First-principles data

Ge dangling bond (backed by two Ge and one O) with P in place of the Ge near the interface of HfO2 on Ge(001), 0.3 Å into the Ge from interface 2, the lower (001) face of Ge against HfO2 | HSE06 hybrid DFT (remark: one site in one model; this method missed its lab check) | isotropic P-31 hyperfine coupling of the atom with the most spin (charge state -1): 50.6 MHz